compound	space group	case	functional	remark	E_f [eV]
Cd3Ga2HfO8	Cm	neutral Hf-on-Cd antisite (site 3 of 3), 28-atom cell, from the pure elements	PBEsol	-	-4.19
LiRaFeF6	P312	neutral Ra interstitial, 27-atom cell, from the pure elements	r2SCAN	doubtful	-2.33
strontium gallate	Ama2, no. 40	neutral oxygen self-interstitial, 42-atom cell, chemical potentials of the pure elements	MACE-MPA-0 (machine-learned potential)	-	1.14
Y2Pt5Cu5	Pmmm	neutral Pt-on-Cu antisite (next to 3 Cu and 5 Pt), 24-atom cell, from the pure elements	PBEsol	-	-0.26
MgRh3Zn2O8	R-3m	neutral Rh vacancy, 28-atom cell, from the pure elements	r2SCAN+D3(BJ)+SOC	doubtful: it includes the strain energy of another functional's geometry	4.17
FHNiO	R3m, no. 160	neutral nickel-site vacancy, 28-atom cell, chemical potentials of the pure elements	r2SCAN	-	4.27
Al2AuMg8	Immm, no. 71	neutral interstitial hydrogen, 44-atom cell, chemical potentials of the pure elements	HSE06	doubtful: it includes the strain energy of another functional's geometry	0.03
Al3GaN4	P-4m2, no. 115	neutral aluminum-site vacancy (site 2 of 2), 32-atom cell, chemical potentials of the pure elements	r2SCAN+rVV10	-	9.06